[hybrid DFT (HSE06)] Y6SnGe2S3 [C2/m]: calculated band gap Eg = 0.00 eV